Computed values

Task: estimate the r2SCAN+rVV10 result for the reaction HfCl4 → HfCl3* + Cl* at a full inhibitor layer of 1,2-ethanedithiol (bound by ethanedithiol + OH* → C2H5S2* + H2O; 3.3 per nm²), less one molecule per cell, on a-HfO2 with an OH site density of 6.7 sites/nm² (supercell area of 1.19 nm²) (remark: one patch of a glass that a learned potential made; the inhibitors move aside, over an unknown barrier).
Answer: reacting Hf-O distance at the transition state 2.04 Å, reacting Cl-Hf distance at the transition state (shorter of two) 2.81 Å and reacting Cl-Hf distance at the transition state (longer of two) 2.95 Å